DFT results

## YAG (Y3Al5O12) (Ia-3d), Nb on Al's site, on the 16a site with 6 O neighbours at a mean 1.92 Å
DD-RSH-CAM results
most positive thermodynamically stable charge state: 2 e

## Ge4Se3S (P-1), Ta on Ge's site, an ordered alloy, on the 2i site with 1 S + 2 Se neighbours at a mean 2.53 Å
HSE06 hybrid DFT results
remark: a charge may not be stable
most positive thermodynamically stable charge state: 3 e
lowest stable charge state: -2 e

## α-GeSe (Pnma), Bi on Ge's site
r²SCAN+rVV10 with HSE06 band edges results
remark: this method missed its lab check
most positive thermodynamically stable charge state: 1 e
lowest stable charge state: -1 e

## Dy2O3 (Ia-3), interstitial Ti
DD-RSH-CAM results
remark: a lower state may be missing; a further charge may be stable; this method missed its lab check
most positive thermodynamically stable charge state: 4 e
lowest stable charge state: -2 e

## B1 PbSe, La_{Pb}
r²SCAN+rVV10 with HSE06 band edges results
remark: a further charge may be stable; this method missed its lab check
most positive thermodynamically stable charge state: 1 e
lowest stable charge state: 0.00 e

## cubic La2O3 (Ia-3), interstitial Na
DD-RSH-CAM results
remark: a lower state may be missing; this method missed its lab check
most positive thermodynamically stable charge state: 1 e
lowest stable charge state: 0.00 e

## freestanding 2H-phase WSe2 monolayer with one Se atom replaced by P under 4% in-plane biaxial tension
HSE06 hybrid DFT results
maximum stable defect charge q_max: 0.00 e
most negative stable charge state: -1 e

## zircon (ZrSiO4), Cl_{i}
HSE06 hybrid DFT results
remark: a lower state may be missing; a further charge may be stable; this method missed its lab check
most positive thermodynamically stable charge state: 4 e